Simulation summary

## 1L MoSSe (S-Mo-Se, S side down) on 1L MoSe2 in the AbA BcB configuration, stacking written from the bottom layer up, anion sites capitalized, lattice mismatch fully accommodated by strain
rev-vdW-DF2 with spin-orbit coupling results
remark: not checked against measurements
zone-center VBM energy with the top-side vacuum level set to zero: -4.803 eV
proportion of the valence-band-edge state localised in layer 1 from the bottom: 52 %
proportion of the valence-band-edge state localised in layer 2 from the bottom: 48 %
E_CBM(K) − E_vac (top side): -4.009 eV
contribution of layer 1 from the bottom to the conduction band minimum: 0.00 %
contribution of layer 2 from the bottom to the conduction band minimum: 100 %

## vacancy of P beside a vacancy of P across the layer in free-standing monolayer phosphorene
r²SCAN+rVV10 results
remark: depends on the cell's size; not checked against measurements
Eb for neutral pair from neutral constituents (positive = bound): 1.05 eV

## the reaction Ti(N(CH3)2)3(Cp)* → Ti(N(CH3)2)2(Cp)* + N(CH3)2* on N/Ti-terminated TiN(100)
RPBE//rev-vdW-DF2 results
remark: the reactant is unbound in this method, so this means little
activation energy (Ea) relative to the adsorbed reactant state: 2.21 eV

## gas-phase electron-impact dissociative ionization e + SnFCl2 → SnCl2⁺ + F + 2e
PBE0-D3(BJ)//ωB97X-D3(BJ) results
remark: not checked against measurements
thermodynamic threshold (T = 0 K): 12.68 eV

## clean Si(100)-p(2×2) with buckled dimers, one impact of a neutral 25 eV H atom, arriving at 90° to the surface plane, directed at a point 0.1 Å from the highest silicon atom, line of approach 0.10 Å from top Si and 1.82 Å from Si 1.4 Å down from the top, target at 0 K
RPBE molecular dynamics results
remark: not checked against measurements; the pseudopotentials make the closest collision's repulsion too low; one trajectory, not a mean
maximum penetration depth of H below the topmost surface atom (negative if above it): -0.64 Å
greatest recoil energy of any of the slab's atoms: 3.65 eV

## adsorbate-free Si(001)-(2×1) strained biaxially by +1.5% in the surface plane, reaction Ga (adatom) + Si (top layer) → Ga (top layer) + Si (adatom) (an adatom's exchange into the top layer), cell cross-section 2.44 nm² parallel to the surface
r²SCAN+rVV10 results
remark: not checked against measurements; a bare dimer is flat rather than buckled in some state; on this stretched face a flat dimer may be lower
net energy change on reaction, ΔE: 0.42 eV
ΔEr to the product at the lowest-energy site found: -0.01 eV

## B-doped wurtzite AlN with B on 8.33% of cation sites, zero pressure, one Al44B4N48 SQS, single-domain state
r2SCAN meta-GGA results
remark: the same calculation in r2SCAN+rVV10 missed its lab check
piezoelectric charge coefficient (d33): 4.4 pm/V
piezoelectric charge coefficient (d31): -1.8 pm/V
piezoelectric charge coefficient (d15): -1.7 pm/V
effective piezoelectric coefficient d33,f of a clamped film along c: 3.38 pm/V

## gaseous PCl, name: phosphorus monochloride
ωB97X-D3(BJ) results
Hirshfeld charge on P: 0.07 e
Hirshfeld charge on Cl: -0.07 e
Hirshfeld spin on P: 1.73
Hirshfeld spin on Cl: 0.27

## the aqueous conversion of [Zr(OH)4(H2O)2] (distorted octahedral, singlet) to [Zr(OH)4(H2O)3] (capped octahedral, singlet), balanced by liquid water
ωB97M-V/SMD//B3LYP-D4 with no outer waters results
remark: not checked against measurements
standard Gibbs energy change at 25 °C: 27.1 kJ/mol

## LiAl3 in Pm-3m, Vac(Li) center
r2SCAN meta-GGA results
defect relaxation volume (108-site supercell): -5.0 Å³

## D022 HfAl3 in I4/mmm, Al3Ti-type (D0_22) monocrystal with (110) top facet, current flow along [1-11], zero surface specularity
r²SCAN + a Boltzmann size-effect model results
remark: not checked against measurements; its bulk resistivity comes from a calculation that missed its lab check
thin-film resistivity at 295 K and 5 nm thickness: 19.7 μΩ·cm
thin-film resistivity at 295 K and 10 nm thickness: 15.1 μΩ·cm
thin-film resistivity at 295 K and 20 nm thickness: 12.5 μΩ·cm

## clean ruthenium (0001) surface, bis(ethylcyclopentadienyl)ruthenium adsorbed on a full inhibitor layer of methoxytrimethylsilane (bound by SiMe3(OMe) → SiC4H11O* + ½ H2; 2.5 per nm²), less one molecule per cell,, lateral cell area 1.57 nm², under 10 Pa of gas
transition-state theory on rev-vdW-DF2//r²SCAN+rVV10 results
remark: not checked against measurements; with estimated vibrations
log10 of the fractional coverage of physisorbed or chemisorbed intact molecules in equilibrium with the gas at 250 °C, not counting reactions: -7.6

## amorphous SiBCN with 8 at.% H (Si28B24N54C8H10 model), one CO2 molecule, at one cell's bottleneck, in a ring of 7 Si, 4 B, 1 C and 10 N atoms, centred 2.17 Å from the nearest atom of the undisturbed glass, closest contact O to H 2.05 Å, at the transition state
r²SCAN+rVV10 results
remark: the glass is a bond-switching model; for the intact gas, which may also react with the glass
ω_harm of the guest (7th highest mode, fixed host): 170 cm⁻¹
ω_harm of the guest (8th highest mode, fixed host): 110 cm⁻¹

## amorphous oxide with a metal composition of In:Ga:Zn = 4:1:1, Ga atom (bonded to 4 O; 3.68 Å from the defect) at interstitial H (charge -1; as a hydroxyl; nearest metals Zn at 2.5 Å, In at 2.8 Å, In at 2.8 Å, Ga at 3.0 Å and Ga at 3.1 Å)
r2SCAN meta-GGA results
remark: such values missed their lab check; a learned potential made the glass; it may ionize in a larger cell; metals trap two of the electrons, and in HSE06 such forms are almost never as stable as charge +1
gallium-71 quadrupolar coupling C_Q: 22.5 MHz
quadrupole asymmetry parameter η: 0.21

## amorphous indium-gallium oxide (1:2 In:Ga), In atom (neighbours O at 2.05, 2.12, 2.13, 2.13 and 2.32 Å; nearest metal In at 3.35 Å; 3.89 Å from the defect) at an O vacancy holding one H (charge 0; as H on metal; the missing O was bonded to 3 In and 1 Ga; nearest metals Ga at 1.8 Å, In at 2.2 Å, In at 2.4 Å, In at 2.8 Å and Ga at 3.0 Å)
LAK on r²SCAN geometries results
remark: a learned potential made the glass; this form is never the stable one in HSE06
site-projected s spin magnetisation (PAW sphere): 0.002 electrons
atomic p spin population (PAW sphere): 0.002 electrons
spin-up minus spin-down d occupation in the atom's PAW sphere: 0.000 electrons

## polar o-ZrO2 with 6.25% of the cations replaced by Ce, (111) film, +2% biaxial strain, Zr30Ce2O64 SQS cell, homogeneous polarization switching with polar and spacer layers interchanged
r²SCAN+rVV10 results
remark: this method missed its lab check; real films switch at far lower fields
Ec (intrinsic, max. path slope, forward): 6.3 MV/cm
intrinsic coercive field from the maximum slope of the switching path, backward: 6.2 MV/cm